{"compound": "gas-phase reaction [BaF2]2 → 2 BaF2", "method": "r2SCAN-D4//PBE0-D3(BJ)", "remark": "not checked against measurements", "Δ_dissH(298 K) [kJ/mol]": 226.1}
{"compound": "gas-phase reaction [GaMe2(NEtMe)]2 → 2 GaMe2(NEtMe)", "method": "ωB97M-V//PBE0-D3(BJ)", "remark": "not checked against measurements", "Δ_dissH(298 K) [kJ/mol]": 190.8, "Gibbs free energy of reaction at 298 K and 1 bar [kJ/mol]": 118, "Gibbs free energy of reaction at 500 K and 1 bar [kJ/mol]": 72, "Gibbs free energy of reaction at 700 K and 1 bar [kJ/mol]": 28}
{"compound": "gas-phase reaction [Ba(NEtMe)2]2 → 2 Ba(NEtMe)2", "method": "ωB97M(2)//PBE0-D3(BJ)", "remark": "not checked against measurements", "Δ_dissH(298 K) [kJ/mol]": 218.5}
{"compound": "gas-phase reaction [InCl2(OH)]2 → 2 InCl2(OH)", "method": "ωB97M(2)//PBE0-D3(BJ)", "remark": "not checked against measurements", "Δ_dissH(298 K) [kJ/mol]": 223.8}
{"compound": "gas-phase reaction [InH2(NEtMe)]2 → 2 InH2(NEtMe)", "method": "CCSD(T)//PBE0-D3(BJ)", "remark": "not checked against measurements", "Δ_dissH(298 K) [kJ/mol]": 207.8}
{"compound": "the gas-phase reaction Ta2(CH3O)10 → 2 Ta(CH3O)5", "method": "r2SCAN-D4//PBE0-D3(BJ)", "remark": "not checked against measurements", "enthalpy change of dissociation at 298 K [kJ/mol]": 145.6}
{"compound": "the gas-phase reaction [ZnEt2]2 → 2 ZnEt2", "method": "PBE0-D3(BJ)", "remark": "not checked against measurements; the dimer is a loose pair", "Δ_dissH(298 K) [kJ/mol]": 23.9, "reaction entropy at 298 K and 1 bar [J/(mol K)]": 178}
{"compound": "gas-phase reaction [Li(OtBu)]2 → 2 Li(OtBu)", "method": "r2SCAN-D4//PBE0-D3(BJ)", "remark": "not checked against measurements", "Δ_dissH(298 K) [kJ/mol]": 236.5}
{"compound": "gas-phase reaction Ta2Cl10 → 2 TaCl5", "method": "optB88-vdW//PBE0-D3(BJ)", "remark": "not checked against measurements", "enthalpy change of dissociation at 298 K [kJ/mol]": 52.4}
{"compound": "gas-phase reaction [AgMe]2 → 2 AgMe", "method": "r2SCAN-D4//PBE0-D3(BJ)", "remark": "not checked against measurements", "Δ_dissH(298 K) [kJ/mol]": 85.6}
{"compound": "the gas-phase reaction [B(OiPr)3]2 → 2 B(OiPr)3", "method": "ωB97M(2)//PBE0-D3(BJ)", "remark": "not checked against measurements; the dimer is a loose pair", "Δ_dissH(298 K) [kJ/mol]": 27.7}
{"compound": "gas-phase reaction [BaEt2]2 → 2 BaEt2", "method": "CCSD(T)//PBE0-D3(BJ)", "remark": "not checked against measurements", "Δ_dissH(298 K) [kJ/mol]": 214.6}
{"compound": "gas-phase reaction [Mg(NCO)2]2 → 2 Mg(NCO)2", "method": "r2SCAN-D4//PBE0-D3(BJ)", "remark": "not checked against measurements", "Δ_dissH(298 K) [kJ/mol]": 208.4}
{"compound": "gas-phase reaction [GaCl2(OiPr)]2 → 2 GaCl2(OiPr)", "method": "PBE0-D3(BJ)", "remark": "not checked against measurements", "Δ_dissH(298 K) [kJ/mol]": 232.2, "reaction entropy at 298 K and 1 bar [J/(mol K)]": 228}
{"compound": "the gas-phase reaction [B(OtBu)3]2 → 2 B(OtBu)3", "method": "ωB97M(2)//PBE0-D3(BJ)", "remark": "not checked against measurements; the dimer is a loose pair", "Δ_dissH(298 K) [kJ/mol]": 24.7}
{"compound": "gas-phase reaction [CaI2]2 → 2 CaI2", "method": "PBE0-D3(BJ)", "remark": "not checked against measurements", "Δ_dissH(298 K) [kJ/mol]": 197.5, "reaction entropy at 298 K and 1 bar [J/(mol K)]": 159}
{"compound": "gas-phase reaction [In(OiPr)3]2 → 2 In(OiPr)3", "method": "ωB97M(2)//PBE0-D3(BJ)", "remark": "not checked against measurements", "Δ_dissH(298 K) [kJ/mol]": 230.3}
{"compound": "gas-phase reaction [GaMe2(NH2)]2 → 2 GaMe2(NH2)", "method": "ωB97M(2)//PBE0-D3(BJ)", "remark": "not checked against measurements", "Δ_dissH(298 K) [kJ/mol]": 187.3}
{"compound": "gas-phase reaction [In(OtBu)3]2 → 2 In(OtBu)3", "method": "PBE0-D3(BJ)", "remark": "not checked against measurements", "Δ_dissH(298 K) [kJ/mol]": 229.7, "reaction entropy at 298 K and 1 bar [J/(mol K)]": 224}
{"compound": "gas-phase reaction [InI3]2 → 2 InI3", "method": "ωB97M-V//PBE0-D3(BJ)", "Δ_dissH(298 K) [kJ/mol]": 97.8, "Gibbs free energy of reaction at 298 K and 1 bar [kJ/mol]": 45, "Gibbs free energy of reaction at 500 K and 1 bar [kJ/mol]": 6, "Gibbs free energy of reaction at 700 K and 1 bar [kJ/mol]": -34}
{"compound": "gas-phase reaction [AlCl2(NMe2)]2 → 2 AlCl2(NMe2)", "method": "PBE0-D3(BJ)", "remark": "not checked against measurements", "Δ_dissH(298 K) [kJ/mol]": 276.2, "reaction entropy at 298 K and 1 bar [J/(mol K)]": 215}
{"compound": "gas-phase reaction [W(OMe)5]2 → 2 W(OMe)5", "method": "PBE0-D3(BJ)", "remark": "not checked against measurements; a ground state's spin is unsure", "Δ_dissH(298 K) [kJ/mol]": 145.1, "reaction entropy at 298 K and 1 bar [J/(mol K)]": 258}
{"compound": "gas-phase reaction Mo2O4Br4 → 2 MoO2Br2", "method": "r2SCAN-D4//PBE0-D3(BJ)", "remark": "not checked against measurements", "enthalpy change of dissociation at 298 K [kJ/mol]": 23.5}
{"compound": "gas-phase reaction [GaCl2(OH)]2 → 2 GaCl2(OH)", "method": "ωB97M(2)//PBE0-D3(BJ)", "remark": "not checked against measurements", "Δ_dissH(298 K) [kJ/mol]": 200.3}
{"compound": "gas-phase reaction [GeEt2]2 → 2 GeEt2", "method": "CCSD(T)//PBE0-D3(BJ)", "remark": "not checked against measurements", "Δ_dissH(298 K) [kJ/mol]": 171.1}
{"compound": "the gas-phase reaction [Sb(OMe)3]2 → 2 Sb(OMe)3", "method": "CCSD(T)//PBE0-D3(BJ)", "remark": "not checked against measurements", "Δ_dissH(298 K) [kJ/mol]": 63.1}
{"compound": "gas-phase reaction [In(vinyl)3]2 → 2 In(vinyl)3", "method": "PBE0-D3(BJ)", "remark": "not checked against measurements", "Δ_dissH(298 K) [kJ/mol]": 80.5, "reaction entropy at 298 K and 1 bar [J/(mol K)]": 189}
{"compound": "gas-phase reaction [In(NMe2)3]2 → 2 In(NMe2)3", "method": "ωB97M(2)//PBE0-D3(BJ)", "remark": "not checked against measurements", "Δ_dissH(298 K) [kJ/mol]": 204.3}
{"compound": "gas-phase reaction [Ti(SMe)4]2 → 2 Ti(SMe)4", "method": "PBE0-D3(BJ)", "remark": "not checked against measurements", "Δ_dissH(298 K) [kJ/mol]": 147.7, "reaction entropy at 298 K and 1 bar [J/(mol K)]": 274}
{"compound": "the gas-phase reaction [Al(tBu)3]2 → 2 Al(tBu)3", "method": "PBE0-D3(BJ)", "remark": "the dimer is a loose pair", "Δ_dissH(298 K) [kJ/mol]": 44.8, "reaction entropy at 298 K and 1 bar [J/(mol K)]": 197}
{"compound": "gas-phase reaction [Cu(iPr-fmd)]2 → 2 Cu(iPr-fmd)", "system": "iPr-fmd: N,N'-diisopropylformamidinato", "method": "r2SCAN-D4//PBE0-D3(BJ)", "remark": "not checked against measurements; the functionals disagree widely", "Δ_dissH(298 K) [kJ/mol]": 506.4}
{"compound": "gas-phase reaction [Sc(vinyl)3]2 → 2 Sc(vinyl)3", "method": "PBE0-D3(BJ)", "remark": "not checked against measurements", "Δ_dissH(298 K) [kJ/mol]": 177.1, "reaction entropy at 298 K and 1 bar [J/(mol K)]": 224}